Q: What does DFT (PBEsol) give for Fe3PtPdNi (No. 38)?
A: The density of states within about 0.2 eV of the Fermi level is 0.585 states/eV per atom, the spin polarisation near the Fermi level is -47.32 % and the largest spin moment on one atom is 2.843 μB.

Q: What does DFT (PBEsol) give for tetragonal NiZn?
A: The density of states within about 0.2 eV of the Fermi level is 0.297 states/eV per atom and the mean Fermi velocity is 7.238 10⁵ m/s.

Task: estimate the DFT (PBEsol) result for the (0001) hexagonal close-packed Rh surface (6.5 Å slab).
Answer: density of states within about 0.2 eV of the Fermi level 2.076 states/eV per atom

Q: What does DFT-LDA give for a sheet of MoReSe4 (Cm) (2 layers)?
A: The density of states within about 0.2 eV of the Fermi level is 0.426 states/eV per atom.

Task: estimate the DFT (PBE) result for IrCu5Al4 (No. 12).
Answer: density of states within about 0.2 eV of the Fermi level 0.360 states/eV per atom

Q: What does WC give for AuCuSn2 (No. 164)?
A: The density of states within about 0.2 eV of the Fermi level is 0.347 states/eV per atom and the mean Fermi velocity is 10.83 10⁵ m/s.

Task: estimate the DFT (PBE) result for RhIrO4 (No. 65).
Answer: density of states within about 0.2 eV of the Fermi level 0.548 states/eV per atom, shear modulus (Hill average) 99.82 GPa and Young's modulus (Hill average) 264.2 GPa

Q: What does r2SCAN+D3(BJ) give for Pt2SSe3 (No. 6)?
A: The density of states within about 0.2 eV of the Fermi level is 0.070 states/eV per atom.